compound; symmetry; system; functional; result
tetragonal SrSnP (001); #129; outermost layer SrP, subsurface Sn; r²SCAN+rVV10; "change in distance of the outermost P atoms from the slab midplane on relaxation 0.06 angstrom; change in distance of the outermost Sr atoms from the slab midplane on relaxation -0.11 angstrom"
monoclinic ordered ZnGeAs₀.₅P₁.₅ (001); #5; outermost layer a half layer of As, subsurface Zn; r²SCAN; change in distance of the outermost As atoms from the slab midplane on relaxation -0.20 angstrom
monoclinic Ca₂Zn₂Bi₃ (101̄); #12; outermost layer Zn, subsurface CaBi₂; r²SCAN+rVV10; change in distance of the outermost Zn atoms from the slab midplane on relaxation -0.85 angstrom
LuCuO2; P63/mmc; (11-20) surface, ending in LuCuO2 over LuCuO2; r²SCAN; "change in distance of the outermost Cu atoms from the slab midplane on relaxation -0.15 angstrom; change in distance of the outermost O atoms from the slab midplane on relaxation -0.09 angstrom; change in distance of the outermost Lu atoms from the slab midplane on relaxation -0.19 angstrom"
cubic Ti₃AlC (111); #221; outermost layer a half layer of C, subsurface Ti₃Al; r²SCAN; change in distance of the outermost C atoms from the slab midplane on relaxation -0.23 angstrom
Sc2MgGa2; P4/mbm; (100) surface, ending in half a plane of Mg over Ga; r²SCAN; change in distance of the outermost Mg atoms from the slab midplane on relaxation -0.08 angstrom
La3RhO6; R-3; (14-50) surface, ending in LaO2 over LaRhO2; r²SCAN; "change in distance of the outermost La atoms from the slab midplane on relaxation -0.13 angstrom; change in distance of the outermost O atoms from the slab midplane on relaxation -0.26 angstrom"
monoclinic La₄Mg₇Ge₆ (001); #12; outermost layer a half layer of Mg, subsurface LaMg; r²SCAN; change in distance of the outermost Mg atoms from the slab midplane on relaxation -0.39 angstrom
orthorhombic ZrNiSi (101); #62; outermost layer ZrSi, subsurface Zr; r²SCAN; "change in distance of the outermost Zr atoms from the slab midplane on relaxation -0.27 angstrom; change in distance of the outermost Si atoms from the slab midplane on relaxation -0.34 angstrom"
rock-salt MgS (110); -; outermost layer MgS, subsurface MgS; r²SCAN; "change in distance of the outermost Mg atoms from the slab midplane on relaxation -0.25 angstrom; change in distance of the outermost S atoms from the slab midplane on relaxation 0.06 angstrom"
monoclinic YAgSn₂S₄ (101̄); #10; outermost layer a half layer of AgSn, subsurface S; r²SCAN; "change in distance of the outermost Ag atoms from the slab midplane on relaxation -0.14 angstrom; change in distance of the outermost Sn atoms from the slab midplane on relaxation -0.14 angstrom"
trigonal CaMnTeO₆ (0001); #149; outermost layer a half layer of Ca, subsurface 3 O; r²SCAN+U; change in distance of the outermost Ca atoms from the slab midplane on relaxation -0.50 angstrom
tetragonal BaVSi₂O₇ (103); #87; outermost layer O, subsurface O, O and BaSiO; r²SCAN+U; change in distance of the outermost O atoms from the slab midplane on relaxation -0.32 angstrom
orthorhombic Na₃LiP₂O₇ (001); #20; outermost layer a half layer of Na, subsurface O; r²SCAN; change in distance of the outermost Na atoms from the slab midplane on relaxation -0.39 angstrom
orthorhombic NiCu₃ (001); #65; outermost layer a half layer of NiCu, subsurface 2 Cu; r²SCAN; "change in distance of the outermost Ni atoms from the slab midplane on relaxation -0.23 angstrom; change in distance of the outermost Cu atoms from the slab midplane on relaxation -0.14 angstrom"
AgPtTeO6; C2/c; (112) surface, ending in 2 O over 2 O and PtTe; r²SCAN; change in distance of the outermost O atoms from the slab midplane on relaxation 0.07 angstrom
LaS2; Pnma; (201) surface, ending in S over S and 2 S; r²SCAN; change in distance of the outermost S atoms from the slab midplane on relaxation 0.06 angstrom
monoclinic KH₂PO₂ (010); #15; outermost layer 2 H, subsurface K; r²SCAN; change in distance of the outermost H atoms from the slab midplane on relaxation 0.07 angstrom
nickelphosphide (Ni₃P); -; (100) slab, outermost layer Ni, subsurface P; r²SCAN; change in distance of the outermost Ni atoms from the slab midplane on relaxation -0.18 angstrom
hexagonal GdNiP (0001); #194; outermost layer a half layer of Gd, subsurface NiP, pattern: 2 of 2 that end so; r²SCAN; change in distance of the outermost Gd atoms from the slab midplane on relaxation -0.30 angstrom
tetragonal Rb₂MnCl₄ (110); #139; outermost layer a half layer of Cl, subsurface Rb₂MnCl₂; r²SCAN+U+rVV10; change in distance of the outermost Cl atoms from the slab midplane on relaxation -0.14 angstrom
tetragonal ScNb₄C₄ (110); #87; outermost layer a half layer of Sc, subsurface NbC; r²SCAN; change in distance of the outermost Sc atoms from the slab midplane on relaxation -0.05 angstrom
Mg4Se3S; Pmn21; (010) surface, ending in Mg2Se2 over Mg2SeS; r²SCAN+rVV10; "change in distance of the outermost Mg atoms from the slab midplane on relaxation -0.47 angstrom; change in distance of the outermost Se atoms from the slab midplane on relaxation 0.16 angstrom"
NaGe3P3; Pmc21; (110) surface, ending in P over Na; r²SCAN; change in distance of the outermost P atoms from the slab midplane on relaxation 0.13 angstrom